r2SCAN+rVV10 predicts that a neutral Tl-on-Fr antisite defect (Tl<sub>Fr</sub>) in tetragonal Cl<sub>3</sub>FrTl<sub>2</sub> (space group I4/mmm) (30 atoms per supercell) has a calculated largest energy gap near the Fermi level of 3.311 eV and a calculated ε(lowest unoccupied) − ε(highest occupied) of 3.311 eV.
GW (G0W0 from r2SCAN) predicts that As at the Sc position (As<sub>Sc</sub>) in wolframite-type scandium orthotantalate (space group P2/c) (1-in-4 replacement) has a calculated largest energy gap near the Fermi level of 4.301 eV and a calculated ε(lowest unoccupied) − ε(highest occupied) of 4.301 eV.